First-principles data

With PBEsol on HSE06 geometries, we obtain for Cd(Si) in diamond cubic elemental silicon (Fd-3m, #227) (charge -1, spin 1/2, about Cs symmetry, nucleus: Cd with 4 Si at 2.48 to 2.61 Å, part of the defect, 2.61 Å from the atom with the most spin) (remark: sensitive to the k-mesh) a net spin on the atom (in its Voronoi cell) of 0.099 electrons.